DFT results

Cd5STe4 in Imm2 | DFT-PBEsol | density: 5.715 g/cm³ | mean distance to the nearest neighbour: 2.698 Å | lattice constant a: 4.503 Å | lattice constant b: 22.54 Å | lattice constant c: 6.324 Å | mean distance from Cd to its 4 nearest neighbours: 2.757 Å
C2TaW in No. 174 | DFT-PBEsol | density: 14.17 g/cm³ | mean distance to the nearest neighbour: 2.108 Å | lattice constant a: 5.216 Å | lattice constant c: 5.802 Å | mean distance from W to its 6 nearest neighbours: 2.146 Å
Al6AsN4P in No. 8 | DFT-PBE | density: 3.315 g/cm³ | mean distance to the nearest neighbour: 2.006 Å | lattice constant a: 5.834 Å | lattice constant b: 10.29 Å | lattice constant c: 5.404 Å | β of the conventional cell: 90.09 °
CdMgO4Zn2 in No. 6 | DFT-r2SCAN | density: 5.103 g/cm³ | mean distance to the nearest neighbour: 1.980 Å | lattice constant a: 5.656 Å | lattice constant b: 3.322 Å | lattice constant c: 5.750 Å | β of the conventional cell: 93.06 °